PBEsol (partly with r2SCAN force constants) + T-matrix and Boltzmann transport predicts that interstitial F in 3C-SiC (F-43m) (charge -1, no free-carrier scattering) (remark: the same calculation in r2SCAN missed its lab check on dopants that give free carriers; the defect's scattering is probably a little low; may not be converged in the phonon mesh) has a lattice contribution to the thermal conductivity at room temperature with 1 × 10¹⁷ defects per cm³ of 482 W/m-K, a lattice thermal conductivity at room temperature for a defect concentration of 1 × 10¹⁸ cm⁻³ of 478 W/m-K, a phonon thermal conductivity at room temperature and a defect density of 1 × 10¹⁹ cm⁻³ of 441 W/m-K, a k_ph (300 K, defect conc. 1e20 cm⁻³) of 294 W/m-K and a lattice part of the thermal conductivity at room temperature with 1 × 10²¹ defects per cm³ of 131 W/m-K.

HSE06 (partly with r2SCAN force constants) + T-matrix and Boltzmann transport predicts that Pd on the Al site (Pd_Al) in sapphire (alumina) (net charge +1 per defect, number density 1 x 10^20/cm^3, scattering by free charge carriers excluded) (remark: the same calculation in r2SCAN missed its lab check on dopants that give free carriers; the defect's scattering is probably a little low) has an in-plane (⊥ c) lattice thermal conductivity at room temperature of 29.5 W/m-K and a lattice contribution to the thermal conductivity in the c direction at room temperature of 30.6 W/m-K.